{"compound": "CuAu-I GaAlAs₂", "system": "substitutional Br impurity at the As site, ordered phase of the alloy", "method": "r2SCAN with HSE06 band edges", "remark": "a charge may not be stable", "zero-phonon line for hole capture in charge state +1 [eV]": 1.40, "Franck-Condon shift d_FC for capture of a hole by a center of charge +1 [eV]": 0.51, "average phonon energy ⟨ħω⟩ for hole trapping at a defect of charge +1 [meV]": 20, "lower bound on the Huang–Rhys factor S for hole capture in charge state +1": 25.4, "classical nonradiative hole-trapping barrier (defect charge +1 before capture) [eV]": 0.39, "spectral width of the emission at T = 300 K (h⁺ capture, initial q = +1) [eV]": 0.39}